DFT results

| Compound | Space group | System | Method | Remark | Result |
|---|---|---|---|---|---|
| K2BaPtO4 | I-4m2 | +2% biaxial strain in the (001) plane | SevenNet-0 (machine-learned potential) | - | average volume per atom 19.2 Å³ per atom |
| CuGeSiP3 | Cm | - | PET-OMat-S (machine-learned potential) | - | average volume per atom 18.9 Å³ per atom |
| Ag2ZnSiTe4 | I-42m | - | r2SCAN-L | - | effective mass of electrons 0.08 m_e |
| BaSrZn2Sn2 | P-3m1 | - | MACE-MPA-0 (machine-learned potential) | without LO-TO splitting | top zone-centre optical mode 166 1/cm |